Simulation summary

According to rev-vdW-DF2, adsorbed HBr on β-phase Mo2N(001) with a mixed Mo–N termination (remark: some starts fell apart, so it may be short-lived) has a shortest Br-Mo distance (adsorbate Br, surface Mo) of 2.73 Å and a length of the Br–H bond in the adsorbed state of 1.47 Å. According to rev-vdW-DF2, Br adatom on Mo(111) has a shortest Br-Mo distance (adsorbate Br, surface Mo) of 2.63 Å.